Simulation summary

bilayer of H-MoSeTe (Se-Mo-Te from the bottom) with its upper layer shifted 7/12 of the cell's long diagonal from AbA AcA stacking, sites lettered from the bottom, anions in capitals, AbA BaB is at 1/3 / r2SCAN+rVV10 (remark: not checked against measurements) / energy relative to AbA BaB stacking 29.95 meV per unit cell / d$_{int}$ (distance between the layers' facing atomic planes) 3.539 Å / electrostatic potential step Δφ across the slab (vacuum above minus below) 1407.3 mV